monoclinic Sr₂ScBiO₆(010) slab in #14, slab thickness = 8.7 Å by DFT-PBEsol → E_vac − E_CBM 4.89 eV
Ba2Au7Bi in P-4m2, Cd substituting for Bi, 1 in 4 by r2SCAN+rVV10 → energy of substitution -0.15 eV
rhombohedral MgHfO₃ (magnesium hafnate) in #148, neutral Hf interstitial (Hfᵢ), 40-atom supercell by r2SCAN+D3(BJ) → M_tot per cell 2 μ_B
trigonal Co₂Ga₂Sn(0001) slab in #164, slab thickness = 4.9 Å by DFT-r2SCAN → mean nearest-neighbour (NN) spacing 2.518 Å, film thickness (nucleus to nucleus) 3.401 Å, separation of the closest pair of atoms 2.510 Å
In4GaAs2Sb3 in I-4m2, (100) surface, 6.7 Å film by DFT-PBEsol → surface energy σ 0.50 J m-2
tetragonal Mn₃B₂(101) slab in #127, slab thickness = 6.4 Å by HISS → magnetic moment 1.97 μB per atom
trigonal CdZn₂STe₂ in #156 by SevenNet-0 (machine-learned potential) → C44 11.85 GPa, polycrystalline Poisson's ratio ν (Hill average) 0.353, polycrystalline longitudinal sound velocity 3.508 km/s, vt (polycrystal) 1.672 km/s, θD from the mean sound velocity 183.5 K
rhombohedral La₃Ag₂Al₇ in #166, neutral Al vacancy (VAl) (6-fold site), 48-atom supercell, referenced to the pure elements by DFT-HSE06 (remark: doubtful: it includes the strain energy of another functional's geometry) → E_f 2.32 eV
Ru3PtGa4 in R-3m by DFT-r2SCAN → a 4.255 Å, unit-cell edge length c 20.93 Å
orthorhombic Mo₂C (molybdenum hemicarbide) in #60, O at the C position (OC), 1 out of 8 by PBEsol+DMFT → largest persistent d-electron local moment in the paramagnet 0.109 μ_B, largest unscreened (instantaneous) d-shell local moment 1.763 μ_B
monoclinic RbKBi₂O₄(100) slab in #5, slab thickness = 9.8 Å by HISS+SOC → VBM depth below vacuum 6.13 eV
CrFe2GaC in P4/mmm, neutral C vacancy, 30-atom cell, from the pure elements by DFT-PBEsol → E_f 0.88 eV
orthorhombic Y₂AgSe(001) slab in #63, slab thickness = 4.1 Å by DFT-HSE06 → calculated E_gap 0.00 eV
Pb2As3O6Br in P21/m, Cl substituting for Br, 1 in 4 by DFT-r2SCAN → energy of substitution -0.19 eV
trigonal TiTaW(112̄0) slab in #156, slab thickness = 11.3 Å by EAM (force field) → surface energy σ 1.90 J m-2
tetragonal BaGaAlTe₄ in #125 by DFT-PBEsol → C13 14.90 GPa, C33 59.73 GPa, C44 14.32 GPa, polycrystalline Poisson's ratio ν (Hill average) 0.262, polycrystalline longitudinal sound velocity 2.889 km/s, vt (polycrystal) 1.640 km/s
tetragonal Ta₅Mo₃ in #123 by DFT-PBEsol → D(E) averaged from about 0.2 eV below to about 0.2 eV above EF 0.872 states/eV per atom, GH 65.58 GPa, E_VRH 180.0 GPa, C11 376.4 GPa, C12 166.1 GPa, C13 166.7 GPa
In4GaAl2As7 in Cm, Sb substituting for As (site 3 of 7), 1 in 21 by DFT-r2SCAN → energy of substitution 0.57 eV
Sr₄Mg₃Zn₂, (110)-oriented film, ~8 Å thick, indexed on the ordered crystal's axes, outermost Zn replaced by In by DFT-r2SCAN → electron work function 2.83 eV
orthorhombic PbN₃Br(010) slab in #62, slab thickness = 6.3 Å by r2SCAN+rVV10 → surface energy σ 0.38 J m-2
Mg2Pt4Pd2B in I4/mmm, (101) surface, 9.3 Å film by DFT-r2SCAN → electron work function 5.00 eV
orthorhombic Sc₃Pt₂Al in #71 by PET-OMat-S (machine-learned potential) → mean atomic volume 19.2 Å3/atom
rhombohedral Cd₄ZnSeTe₄ in #160 by DFT (LDA) → calculated lowest direct bandgap 0.310 eV
rhombohedral Y₄Zn₃Sn in #166 by r2SCAN+rVV10 → D(E) averaged from about 0.2 eV below to about 0.2 eV above EF 0.636 states/eV per atom
rhombohedral Sc₄RuCu₂Ga(101̄0) slab in #166, slab thickness = 6.6 Å by DFT-HSE06 → D(E) averaged from about 0.2 eV below to about 0.2 eV above EF 0.521 states/eV per atom
Mg3Ga2GeO8 in Cm, neutral O vacancy (site 4 of 8), 28-atom cell, from the pure elements by DFT (LDA) (remark: doubtful: it includes the strain energy of another functional's geometry) → E_f 5.99 eV
orthorhombic YIrSi in #62, neutral Si vacancy (VSi), 24-atom supercell by DFT-PBEsol → D(E) averaged from about 0.4 eV below to about 0.4 eV above EF 0.505 states/eV per atom
tetragonal SiC (carborundum) in #136 by GFN1-xTB (tight binding) → C33 416.3 GPa, C44 103.8 GPa, polycrystalline Poisson's ratio ν (Hill average) 0.264, empirical Vickers hardness estimate 16.38 GPa, polycrystalline longitudinal sound velocity 10.98 km/s, vt (polycrystal) 6.216 km/s [observed: SiC (4H, P63mc): Poisson's ratio = 0.14 (single crystal, 298 K); SiC (phase not stated): Knoop hardness = 2600 kgf/mm² (500 g load), longitudinal speed of sound = 12000 m/s (ceramic, sintered), transverse speed of sound = 7.3 km/s]
monoclinic CaGa₄O₇ in #15, Ge at the O position (GeO) (site 1 of 4), 1 out of 14 by MACE-MPA-0 (machine-learned potential) → energy of substitution 6.89 eV
beta-hafnium molybdate in #15, vanadium at the Mo position, 1 out of 8 by AM05 (remark: doubtful: it includes the strain energy of another functional's geometry) → energy of substitution 1.05 eV
Ga2Se2Te in Cc, neutral Te-on-Ga antisite (next to 3 Se and 1 Te), 40-atom cell, from the pure elements by DFT (LDA) (remark: doubtful: it includes the strain energy of another functional's geometry) → E_f 2.43 eV
monoclinic Hf₃S₂SeTe₃ in #8, Bi at the Hf position (BiHf) (next to 2 S, 1 Se and 3 Te), 1 out of 9 by rVV10 → D(E) averaged from about 0.4 eV below to about 0.4 eV above EF 0.212 states/eV per atom